{"formula": "hydroxylated α-cristobalite SiO2(101) (single silanols, 4.9 OH/nm²)", "case": "C atom (in C2H6AlO; bonded to 3 H and C) of the adsorbed product of the step O-AlEt2* + H2O → O-AlEt(OH)* + C2H6 (earlier: AlEt3 monomer binds at O-H and loses Et as C2H6), coverage = 0.61/nm2", "xc": "HSE06 ΔSCF on r²SCAN+rVV10 geometries", "remark": "not checked against measurements; the product may have lower forms", "C 1s BE shift from gas-phase Et3Al (reference atom: C bonded to 3 H and C) [eV]": -0.53}